CuAg<sub>2</sub>Mg(110) surface (space group Fm-3m), slab thickness = 6.7 Å; HSE06; calculated band gap: 0.0 eV
AlAgY(11-20) surface (space group P-6m2), slab thickness = 11.4 Å; r2SCAN (remark: doubtful: the cells may differ in a second way, such as a distortion that only some of them made, so their differences needn't come from the stated change); density of states within about 0.2 eV of the Fermi level: 0.651 states/eV per atom
In2GeSTe2 (space group I4mm), (110) surface, 5.9 Å film; r2SCAN; work function: 4.1 eV
Nb<sub>2</sub>TiSiGe<sub>5</sub> (space group C2); optB86b-vdW (remark: doubtful: it includes the strain energy of another functional's geometry); energy of mixing from TiNb2Ge6 and TiNb2Si6 in the C222 structure: 12.25 meV/atom
Ag<sub>5</sub>Au<sub>7</sub> (space group C2/m); HSE06 (remark: doubtful); density of states within about 0.4 eV of the Fermi level: 0.210 states/eV per atom
ordered Mg<sub>0.5</sub>Cd<sub>0.25</sub>Zn<sub>0.25</sub>O (space group P-4m2), neutral Zn on the Cd site, supercell size: 32 atoms; HSE06; mean outward shift of the defect site's first shell of neighbours: -0.167 Å; largest shift of a host atom: 0.168 Å
Al<sub>2</sub>Mg<sub>2</sub>S<sub>5</sub> (space group C2/m); HSE06+D3(BJ); calculated band gap: 3.0 eV
YB<sub>2</sub>C<sub>2</sub> (space group I4/mcm), Sr on the Y site, 1 in every 8 substituted; PBEsol (remark: doubtful); substitution energy: 1.0 eV
Al<sub>15</sub>SiP<sub>12</sub>As<sub>4</sub> (space group Imm2); HSE06; calculated widest gap near the Fermi level: 1.929 eV; calculated gap between filled and empty levels: 0.000 eV
hexagonal beta-CuCNS, Hf on the Cu site, 1 in every 8 substituted; HSE06 (remark: doubtful); largest spin moment on one atom: 0.622 μB
AlMnSi(010) surface (space group Pnma), slab thickness = 9.1 Å; r2SCAN (remark: doubtful: it includes the strain energy of another functional's geometry); surface energy: 2.1 J/m²
ordered Hf<sub>0.6</sub>Ti<sub>0.4</sub>Se<sub>2</sub> (space group C2/m), 2D sheet, 2-layer stack; r²SCAN+D3(BJ)-ATM; ionization potential: 5.6 eV
Ag<sub>5</sub>La (space group F-43m), neutral La on the Ag site (16-fold site), supercell size: 24 atoms; HISS; density of states within about 0.4 eV of the Fermi level: 0.457 states/eV per atom
Fe (space group Fm-3m); HSE06 (remark: doubtful); net spin moment of the cell: 76.11 μB
RuLaGe(100) surface (space group P4/nmm), slab thickness = 8.6 Å; HISS; work function: 3.3 eV
Ga<sub>2</sub>In<sub>2</sub>N<sub>3</sub>As (space group Cm); HSE06; calculated band gap: 0.0 eV
Fe6Co5Pt (space group P-3m1), Al substituting for Fe (next to 8 Co and 6 Fe), 1 in 18; PBEsol; substitution energy: -1.2 eV
SnZnAg<sub>2</sub>S<sub>3</sub>Te (space group P1), Cl on the Te site, 1 in every 5 substituted; r²SCAN+rVV10; net spin moment of the cell: 0.957 μB; largest spin moment on one atom: 0.150 μB
ZnCoRhTi(110) surface (space group F-43m), slab thickness = 10.4 Å; LDA; density of states within about 0.2 eV of the Fermi level: 0.597 states/eV per atom
VFe2S4 (space group Pm); PET-OMat-S (machine-learned potential) (remark: doubtful: the cell and its end members may not have kept one structure); energy of mixing from V3S4 and Fe3S4 in the P63/m structure: -12.06 meV/atom
Cu<sub>4</sub>AgPt<sub>2</sub> (space group R3m); r2SCAN; density of states within about 0.2 eV of the Fermi level: 0.342 states/eV per atom
Mo<sub>3</sub>S<sub>2</sub>Se<sub>4</sub> (space group Cm), 2D sheet, 2-layer stack; r²SCAN+D3(BJ); mean distance to the nearest neighbour: 2.456 Å; height between the outermost atoms: 9.784 Å; mean spacing of the layers: 6.404 Å
Zr2TaSi2 (space group P4/mbm); r2SCAN; density of states within about 0.2 eV of the Fermi level: 0.382 states/eV per atom
delafossite ScCuO2 (space group R-3m), As substituting for Cu, 1 in 7; PBEsol+SOC (remark: doubtful: differences from other cells or methods may come from unequal k-meshes, smearings or other settings); largest spin moment on one atom: 0.478 μB